[GGA-PBE] rhombohedral ZnSnPAs (11-20) surface in R3m, #160, 8.3 Å slab: specific surface energy = 0.52 J m-2
[GGA-PBEsol] HfSi, (100)-oriented film, thickness: approx. 10 Å: density of states N(E) averaged over approximately EF ± 0.2 eV = 0.510 states/eV per atom
[GGA-PBEsol] monoclinic ordered Hf0.5Zr0.5O2 in P21, #4: lattice parameter a = 5.103 angstrom, lattice parameter b = 5.187 angstrom, unit cell dimension c = 5.269 angstrom, conventional-cell β = 99.58 deg
[GGA-PBE] delta-MoN in P63mc, neutral C interstitial, 32-atom cell: density of states N(E) averaged over approximately EF ± 0.4 eV = 0.419 states/eV per atom
[GGA-PBE] monoclinic AgP2 in P21/c, #14: shortest interatomic distance = 2.214 angstrom
[vdW-DF-cx] hexagonal ordered Ge1.5Si1.5N4 in P-6, #174, C on the N site (next to 3 Ge), on 1 of 16 sublattice sites (remark: doubtful): total spin magnetic moment of the cell = 1 Bohr magnetons
[GGA-PBE] NbSTe, sheet: E_vac − EF = 5.05 eV
[rev-vdW-DF2] 2H-WSSe in P63mc, #186, 2D sheet, 3 layers thick (remark: doubtful): electron affinity (EA) = 3.44 eV
[DFT-LDA] trigonal CdZn5O6 in P3m1, #156, Cl on the O site (site 4 of 6), on 1 of 18 sublattice sites (remark: doubtful: it includes the strain energy of another functional's geometry): ΔE_sub = 2.03 eV
[r2SCAN+rVV10] rhombohedral InAlPAs (11-20) surface in R3m, #160, 16.3 Å slab: ionization potential = 5.26 eV
[EAM (force field)] bcc Fe in Im-3m, (110) surface, 22.0 Å film: specific surface energy = 1.43 J m-2 [observed: Fe (Im-3m): mean surface energy 2 J/m²]
[HSE06 hybrid DFT] trigonal ScCu2InO4 in P-3m1, #164, -1% biaxial strain in the (0001) plane: calculated widest band gap in the vicinity of the Fermi level = 2.030 eV, calculated gap between the highest occupied and lowest unoccupied levels = 2.030 eV